Computed values

ordered In$_{0.25}$Ga$_{0.75}$S (P3m1, No. 156), neutral vacancy on the Ga sublattice (site 2 of 3), 32-atom supercell, elemental reference states by MACE-MPA-0+D3(BJ) (machine-learned potential) → formation energy E$_f$ 3.0 eV